cubic Ba4Mo3S7 [#225] by r²SCAN => magnetization M 0.00 μB per atom